Simulation summary

Calculations on triclinic C16H11AgF2N3O2P in P-1 with r2SCAN+rVV10 yield a mean electron effective mass of 2.40 electron masses.
Calculations on rhombohedral ordered In0.5Al0.5CrO3 in R3 with r2SCAN+U yield a theoretical band gap of 2.87 eV.
Calculations on Sc2Ti4O9 in Cc with r2SCAN+U yield a largest spin moment within a sphere of 0.66 μB and a best other order less best altermagnet of -1.7 meV per magnetic atom.
Calculations on rhombohedral CoZnLi2F6 in R3 with DFT-HSE06 yield a theoretical band gap of 5.23 eV.
Calculations on orthorhombic SnScCuS4 in Imma with DFT-r2SCAN yield an electrons per atom (filled shells, Cu 3d) of 9.7, a band centre from the valence band top (filled shells, Cu 3d) of -1.53 eV, an electrons per atom (filled shells, Sc 3d) of 1.6, an electrons per atom (filled shells, Sn 5s) of 1.2, a band centre from the valence band top (filled shells, Sn 5s) of -8.41 eV and an electrons per atom (filled shells, Sn 5p) of 1.9.
Calculations on tetragonal Cu3Mg4 in I4/mmm with DFT-r2SCAN yield a states at the Fermi level of 0.28 per eV per atom.
With DFT-HSE06, we obtain for monoclinic MgSrSi2O6 in C2/c a theoretical band gap of 6.22 eV.
Calculations on monoclinic Au4La3Ge4 in C2/m with DFT-r2SCAN yield an interband ε2 (3 eV) of 13 and an interband ε2 (5 eV) of 8.9.
Calculations on RbIn(PO4)(OH) in P43212 with DFT-r2SCAN yield a gap slope with pressure of 84.8 meV/GPa, a theoretical gap slope with log volume of -5.57 eV, a theoretical least direct gap slope with log volume of -5.63 eV and a hydrostatic bulk modulus of 65.7 GPa.
Calculations on trigonal CuIr2 in P-3m1 with DFT-r2SCAN yield a states at the Fermi level of 0.69 per eV per atom.
With DFT-r2SCAN, we obtain for tetragonal Rh2NiY3 in P4/mmm a width of hyperbolic range of 0.00 eV and a mean interband ε2 from 800 to 2500 nm of 34.
Calculations on tetragonal GaScCa2O in P4/mmm with DFT-r2SCAN yield an absorption of a small sphere in water (400 to 700 nm) of 21 μm²/μm³ and an absorption of a small sphere in water (700 to 1350 nm) of 4.7 μm²/μm³.
With DFT-r2SCAN, we obtain for TaNi8Rh6 in P-1 a states at Fermi level with spin-orbit coupling of 0.95 per eV per atom and a cohesive energy with spin-orbit coupling of 5.12 eV/atom.
With DFT-r2SCAN, we obtain for TiCuIn in Cmcm a mean Bader basin volume (Ti) of 12.6 Å³, a mean Bader basin volume (Cu) of 15.6 Å³ and a mean Bader basin volume (In) of 21.0 Å³.
With DFT-r2SCAN, we obtain for orthorhombic OsBa2O5 in Pnma a mean Bader basin volume (Ba) of 22.5 Å³, a mean Bader basin volume (Os) of 9.9 Å³ and a mean Bader basin volume (O) of 13.1 Å³.
With r2SCAN+rVV10, we obtain for rhombohedral Np3Li4Se8 in R-3m a volume of 25.8 Å³ per atom.
With r2SCAN+rVV10, we obtain for tetragonal SnAlAg2Te4 in I-4 a field gradient Vzz (Al) of 0.27 ×10²¹ V/m², a field gradient's asymmetry (Al) of 0.00, a quadrupole coupling size (Al) of 0.946 MHz, a highest NQR line (Al) of 0.284 MHz, a field gradient Vzz (Sn) of -1.45 ×10²¹ V/m² and a field gradient's asymmetry (Sn) of 0.00.
Calculations on monoclinic Pu2CaK3O9 in Cm with r2SCAN+U yield a magnetisation of 0.050 T.
With DFT-r2SCAN, we obtain for tetragonal Sc4GeCAs in I4mm a bulk modulus of 98 GPa.
With r2SCAN+U, we obtain for trigonal CoKTeO6 in P312 a net magnetic moment of 0.22 μB per atom.
Calculations on monoclinic RhBa3LiO6 in C2/c with DFT-r2SCAN yield a mean spins with what they induce (Rh) of 2 μB.
Calculations on ZrVMo14 in Cmmm with DFT-r2SCAN yield a unscreened plasma energy of free electrons of 7.05 eV, a least unscreened plasma energy over polarisations of 6.62 eV, a lowest plasmon of 11.14 eV, a plasmonic quality −ε1/ε2 at 633 nm of 0.06, a sunlight absorbed by an opaque piece of 33 % and a daylight through a 10 nm film of 14 %.
Calculations on orthorhombic Re2VO9 in Cmc2_1 with DFT-HSE06 yield a theoretical least direct gap of 3.27 eV and a theoretical band gap with spin-orbit coupling of 3.22 eV.
Calculations on triclinic CuAgF5 in P-1 with r2SCAN + spin-orbit coupling yield an orbital moments (spins along [1 −0.04 −0.06], Ag) of 0.013 μB, an orbital moments (spins along [1 −0.04 −0.06], Cu) of 0.046 μB, an orbital moments (spins along [0.81 1 0.80], Ag) of 0.022 μB and an orbital moments (spins along [0.81 1 0.80], Cu) of 0.060 μB.